Simulation summary

Task: estimate the r²SCAN result for BaMgRhGa2 (P4/mmm, #123).
Answer: electrons per atom (filled shells, Ba 5p) 5.9, band centre from the Fermi level (filled shells, Ba 5p) -14.05 eV, electrons per atom (filled shells, Rh 4d) 8.5, band centre from the Fermi level (filled shells, Rh 4d) -3.16 eV, electrons per atom (filled shells, Ga 4s) 1.4 and band centre from the Fermi level (filled shells, Ga 4s) -6.37 eV

Task: estimate the HSE06 result for BaZrV2O8 (C2/m, #12).
Answer: theoretical band gap 4.55 eV

Q: What does r2SCAN+rVV10 give for C18H18N4O4 (P-1, #2)?
A: The formation energy is -0.06 eV per atom.

Q: What does r²SCAN give for MoMn2GeN (P4/mbm, #127)?
A: The states at the Fermi level per eV per atom of its element (Mo 4d) is 0.98, the states at the Fermi level per eV per atom of its element (Mn 3d) is 0.49, the states at the Fermi level per eV per atom of its element (Ge 4s) is 0.035, the states at the Fermi level per eV per atom of its element (Ge 4p) is 0.20 and the states at the Fermi level per eV per atom of its element (N 2p) is 0.078.

Q: What does r²SCAN give for Sc6As3PS2 (C2/m, #12)?
A: The electrons per atom (filled shells, P 3p) is 4.1, the band centre from the Fermi level (filled shells, P 3p) is -3.40 eV, the electrons per atom (filled shells, S 3p) is 4.8 and the band centre from the Fermi level (filled shells, S 3p) is -5.21 eV.

Task: estimate the r²SCAN result for YFeNi4 (P-6m2, #187).
Answer: nearest neighbours (Ni–Ni) 2.40 Å, nearest neighbours (Fe–Ni) 2.41 Å and nearest neighbours (Y–Fe) 2.85 Å

Task: estimate the r2SCAN+rVV10 result for Sn3As (Pmm2, #25).
Answer: plasma frequency 6.26 eV, rms Fermi velocity 10.0 ×10⁵ m/s, resistivity times mean free path 13.6 ×10⁻¹⁶ Ω m², lowest plasma frequency 5.40 eV, highest plasma frequency 6.83 eV and resistivity times mean free path along best axis 12.3 ×10⁻¹⁶ Ω m²

Q: What does r²SCAN give for BiPaSi2O8 (I-4m2, #119)?
A: The distance to the next valence band is 1.28 eV.

Task: estimate the r2SCAN+rVV10 result for Rb(H2Se)(SeH) (Cmc21).
Answer: electron mass (along c) 0.34 m_e, electron mass (along b) 0.39 m_e and electron mass (along a) 0.41 m_e

Q: What does r²SCAN give for eta-Mo3Fe3N (Fd-3m, #227)?
A: The elastic constant (C11) is 393 GPa, the elastic constant (C12) is 144 GPa and the elastic constant (C44) is 108 GPa.

Q: What does r²SCAN give for Zr2IrGa8 (P4/mmm, #123)?
A: The states at Fermi level with spin-orbit coupling is 0.35 per eV per atom.

Q: What does r2SCAN shifted to the HSE06 gap give for zircon-type lutetium vanadate (I41/amd, #141)?
A: The onset of direct absorption at 1 per μm is 4.75 eV, the theoretical onset above band gap is 0.27 eV, the onset of direct absorption at 10 per μm is 5.17 eV, the direct absorption at 589 nm is 0.00 per μm and the efficiency of an ideal solar cell 0.5 μm thick by direct absorption is 0.0 %.

Q: What does r2SCAN+U+rVV10 give for Cs3MnBr5 (I4/mcm, #140)?
A: The formation energy is -1.81 eV per atom.

Q: What does r²SCAN give for Ba3Pd4Ge4 (Immm, #71)?
A: The volume is 23.9 Å³ per atom.

Task: estimate the r2SCAN+rVV10 result for CaEuH2I2 (P4mm, #99).
Answer: magnetic moment 1.17 μB per atom

Task: estimate the r²SCAN result for Ni5InSe8 (F-43m, #216).
Answer: theoretical band gap 0.00 eV